[SCAN] AlPt2In (Pmm2) (remark: doubtful: it includes the strain energy of another functional's geometry): E_form = -0.82 eV/atom
[vdW-DF2] KTlIn2Cl4 (P2/m): E_form = -1.63 eV/atom
[r2SCAN+rVV10] Ti2Ni2InBi (#122): E_form = -0.38 eV/atom
[DFT-PBEsol] MgCd2STe2 (Cm): E_form = -0.62 eV/atom
[r2SCAN+SOC] La6Zn4AlIn (#139): E_form = -0.38 eV/atom
[vdW-DF-C09] LaAuOSe (#129): E_form = -2.00 eV/atom
[PET-OMat-S (machine-learned potential)] CaLa2Ir (#160): E_form = -0.44 eV/atom
[DFT-PBEsol] CsRbSe (P42/mmc): E_form = -1.07 eV/atom